Within r2SCAN, LiAlW2N4 (Pnnm) is found to have a volume of 9 Å³ per atom. Within r2SCAN+U+rVV10, AuVCl6 (P21/c) is found to have a volume of 24 Å³ per atom. Within r2SCAN, Fe4AlGe2Si4 (I4/mmm) (no spin) is found to have a volume of 13 Å³ per atom. Within r2SCAN, CuHfVO5 (C2/m) is found to have a volume of 14 Å³ per atom.